Computed values

The reaction GeCl4 → GeCl3* + Cl* (opening one of the surface's Si-O bonds) on amorphous SiO2 dried to 1.4 free OH per nm², with strained Si atoms exposed (10 Pa gas pressure, 1.45 nm² cell) was studied in transition-state theory on ωB97M-V//r2SCAN+rVV10 (remark: r2SCAN+rVV10 missed its lab check on sticking probabilities; one patch of a glass that a learned potential made; the product can fall back, so it assumes a further step that takes 1 s; the slab has a lower form; with estimated vibrations), where its lg(r_net / s⁻¹) per site, competing pathways excluded, T = 150 °C equals -1.4, its lg(r_net / s⁻¹) per site, competing pathways excluded, T = 250 °C equals -3.5, its lg(r_net / s⁻¹) per site, competing pathways excluded, T = 350 °C equals -5.0 and its lg(r_net / s⁻¹) per site, competing pathways excluded, T = 450 °C equals -6.0.